Computed values

With r²SCAN, we obtain for LaCdSbO (P4/nmm, tetragonal) a volume of 23.1 Å³ per atom.